Formula; Symmetry; System; Method; Remark; Result
Cd4Zn2S3Se3; P-3m1, no. 164; -; r2SCAN meta-GGA; doubtful; average DOS within approximately ±0.4 eV of the Fermi level 0.083 states/eV per atom
ZrTaNb4N6; P3m1; -; DFT (PBEsol); -; average DOS within approximately ±0.4 eV of the Fermi level 0.247 states/eV per atom
HfZr2N3; C2/m; -2% uniaxial strain along [001]; TPSS; -; average DOS within approximately ±0.4 eV of the Fermi level 0.316 states/eV per atom
NbSiC2; P3m1, no. 156; -; r2SCAN meta-GGA; -; average DOS within approximately ±0.4 eV of the Fermi level 0.341 states/eV per atom
Zr6AlSiC4; P-6m2, no. 187; -; DFT (PBE); -; average DOS within approximately ±0.4 eV of the Fermi level 0.297 states/eV per atom
Ta5WN6; Cm, no. 8; -; DFT (PBE); -; average DOS within approximately ±0.4 eV of the Fermi level 0.251 states/eV per atom
Nb3WO8; Immm; -; SCAN; -; average DOS within approximately ±0.4 eV of the Fermi level 0.406 states/eV per atom
Ni2Cu3Al; Pm, no. 6; +2.4% biaxial (001) strain at constant perpendicular cell length; DFT (PBE); -; "average DOS within approximately ±0.4 eV of the Fermi level 0.785 states/eV per atom; electron spin polarization in an energy window around EF -28.71 %; largest atomic spin magnetic moment 0.415 μ_B; strain energy 13.58 meV per atom; average in-plane normal stress (+ tensile, − compressive) 7.213 GPa"